Computed values

The [011] step on the (100) surface of Co in No. 225 (average over 8-fold coordinated Co atoms (neighbors within 2.94 Å) on the stepped (7 -1 1) surface with 8.6 Å wide terraces and unreconstructed single-layer steps) was studied in PBEsol, where its outward displacement from the bulk position normal to the vicinal surface equals -0.06 Å, its average relative bond-length change Δd/d<sub>bulk</sub> equals -1.1 %, its occupied d-band center relative to the Fermi level equals -2.08 eV and its atomic magnetic moment equals 1.81 μB.
A kink in the A-type step on the (111) surface of Ni in No. 225 (unreconstructed kinked (659) surface with 8.1 Å terraces and a kink every 8.6 Å, mean over Ni sites with CN = 9 (r<sub>cut</sub> = 2.94 Å)) was studied in PBEsol, where its outward displacement from the bulk position normal to the vicinal surface equals -0.03 Å, its average relative bond-length change Δd/d<sub>bulk</sub> equals -0.7 %, its occupied d-band center relative to the Fermi level equals -1.84 eV and its atomic magnetic moment equals 0.69 μB.